Calculated properties

beta-Si₃N₄, point defect Zr(Si), lowest-energy configuration for each charge state; DD-r2SCAN (remark: not checked against measurements); lowest principal value of the elastic dipole (positive if it expands the crystal) (charge 0) 15.0 eV; middle principal value of the elastic dipole (positive if it expands the crystal) (charge 0) 22.7 eV; highest principal value of the elastic dipole (positive if it expands the crystal) (charge 0) 26.3 eV
baddeleyite-type HfO₂, substitutional vanadium on the Hf site, lowest-energy configuration for each charge state; DFT-HSE06 (remark: the supercell may bias an open shell's anisotropy; not checked against measurements); lowest principal value of the elastic dipole (positive if it expands the crystal) (charge -1, Fermi level at the valence band top) -6.9 eV; middle principal value of the elastic dipole (positive if it expands the crystal) (charge -1, Fermi level at the valence band top) -5.8 eV; highest principal value of the elastic dipole (positive if it expands the crystal) (charge -1, Fermi level at the valence band top) -1.0 eV
2H-AlN, V(Al)–Si(Al) center, lowest-energy configuration for each charge state; DFT-HSE06 (remark: not checked against measurements); lowest principal value of the elastic dipole (positive if it expands the crystal) (charge -1, Fermi level at the valence band top) -5.7 eV; middle principal value of the elastic dipole (positive if it expands the crystal) (charge -1, Fermi level at the valence band top) 3.7 eV; highest principal value of the elastic dipole (positive if it expands the crystal) (charge -1, Fermi level at the valence band top) 7.8 eV
Si-I, V(Si)–In(Si) center, lowest-energy configuration for each charge state; DFT-HSE06; lowest principal value of the elastic dipole (positive if it expands the crystal) (charge 0) -17.1 eV; middle principal value of the elastic dipole (positive if it expands the crystal) (charge 0) -5.6 eV; highest principal value of the elastic dipole (positive if it expands the crystal) (charge 0) 0.5 eV
theta-Al₂O₃, V(O)–N(O) center, minimum-energy geometry along the jump path; DFT-PBEsol (remark: a rival form or path lies close; not checked against measurements); lowest principal value of the elastic dipole (positive if it expands the crystal) (charge +1, Fermi level at the valence band top) 1.0 eV; middle principal value of the elastic dipole (positive if it expands the crystal) (charge +1, Fermi level at the valence band top) 2.8 eV; highest principal value of the elastic dipole (positive if it expands the crystal) (charge +1, Fermi level at the valence band top) 8.7 eV
4H-SiC in P6₃mc, #186, point defect Mo(Si), lowest-energy configuration for each charge state; DD-r2SCAN (remark: not checked against measurements); lowest principal value of the elastic dipole (positive if it expands the crystal) (charge 0) 8.1 eV; middle principal value of the elastic dipole (positive if it expands the crystal) (charge 0) 12.6 eV; highest principal value of the elastic dipole (positive if it expands the crystal) (charge 0) 12.6 eV
β-Ga₂O₃, Li(Ga)–C(O) center, lowest-energy configuration for each charge state; DFT-HSE06 (remark: not checked against measurements); lowest principal value of the elastic dipole (positive if it expands the crystal) (charge +2, Fermi level at the valence band top) 4.3 eV; middle principal value of the elastic dipole (positive if it expands the crystal) (charge +2, Fermi level at the valence band top) 11.8 eV; highest principal value of the elastic dipole (positive if it expands the crystal) (charge +2, Fermi level at the valence band top) 23.1 eV